Rb₂BaSn₂Te₄ [C2/m, no. 12] by HSE06 → lowest zone-center optical phonon frequency (negative if imaginary) 35.97 cm^-1
CaLiScIn [F-43m] by SevenNet-l3i5 (machine-learned potential) → lowest zone-center optical phonon frequency (negative if imaginary) 103.2 cm^-1
CaMg₂S₃ [P3̄m1, no. 164] by PBEsol → lowest zone-center optical phonon frequency (negative if imaginary) 130.4 cm^-1, ⟨ε∞⟩ 5.506, zero-frequency electronic refractive index (directional average) 2.346, ne − no 0.007
KRbMg3GeP4 [P2], -2.4% uniaxial strain along [001] by PET-MAD-S 1.6+D3(BJ) (machine-learned potential) → lowest zone-center optical phonon frequency (negative if imaginary) 67.57 cm^-1